WReO6 (Cmmm) | PET-OMAD-S (machine-learned potential) | lowest optical phonon at the zone centre (negative if imaginary) 20.92 cm⁻¹
wurtzite CdSe (P63mc), +3% uniaxial strain along [11-20], other dimensions held | Stillinger-Weber (force field) | lowest optical phonon at the zone centre (negative if imaginary) 72.54 cm⁻¹